Formula & Symmetry & Case & Theory & Remark & Computed smallest valence-to-conduction band gap at the same k-point [eV] & lab value \\
\hline
Al$_2$InGaN$_4$ & C2/m & on the lattice of ScInAl2N4 & DD-r²SCANH & - & 3.354 & - \\
Tl$_{3}$SeO$_{4}$F & I4/mcm, no. 140 & - & hybrid DFT (HSE06) & - & 4.269 & - \\
La$_{3}$Y$_{2}$LuO$_{9}$ & P3m1, no. 156 & (10-10) plane strained biaxially by -1.5% & HSE12s & - & 5.193 & - \\
Mg$_{4}$ZnSSe$_{4}$ & P1, no. 1 & [001] axis strained uniaxially by -2% & TASK & - & 4.585 & - \\
Sr2PtH4 & I4/mmm & - & hybrid DFT (HSE06) & - & 1.876 & - \\
Ca$_{6}$As$_{3}$P & Cm, no. 8 & - & DFT-PBEsol & - & 1.358 & - \\
PbS & R3m & - & hybrid DFT (HSE06) & - & 2.237 & PbS (rocksalt, Fm-3m): smallest direct gap = 0.41 eV (300 K, direct) \\
BaRhO6I & P312 & at 10 GPa & DFT (r2SCAN) & doubtful: two programs disagree under PBEsol & 2.454 & - \\